Computed values

compound  symmetry  case  theory  result  lab value
CuFeS2  I-42d  transition: Néel  r²SCAN linear response, Monte Carlo  antiferromagnetic ordering temperature T_N from linear-response exchange parameters 718 K  Néel temperature 550 °C (chalcopyrite)
SbAs  #12  -  r²SCAN+rVV10  formation energy with respect to competing phases 31 meV per atom; DOS at the Fermi level 0.07 per eV per atom  -
NiAlSb  #216  (110) facet, NSP calculation  r2SCAN meta-GGA  vacuum work function 4.4 eV  -
La2Ru3Ge  #166  (0001) facet  GGA-PBEsol  vacuum work function 2.7 eV  -